Cd2Ru2O7 [Fd-3m, No. 227], (211) face by r2SCAN => γ_surf 1.42 J m⁻²
Pb5Zr2Ti3O15 [Pmm2] by HSE06 => E_f -2.43 eV atom⁻¹
Nb2C [P-3m1, No. 164] by r2SCAN => compression modulus 231 GPa
W6Fe7 [R-3m] by r2SCAN => theoretical band gap 0.00 eV
La3CuGe3 [Imm2, No. 44], (001) face by r2SCAN => r2SCAN molecular adsorption energy of CH4 -0.09 eV
AgHgSbSe2 [P21/m] by r²SCAN+rVV10 => cell volume per atom 28.4 A^3/atom
LiAc2Ge3 [Fmmm] by r²SCAN+rVV10 => E_f -0.79 eV atom⁻¹
Sc3OsC4 [Immm, No. 71] by r2SCAN => net magnetic moment μ 0.00 μ_B/atom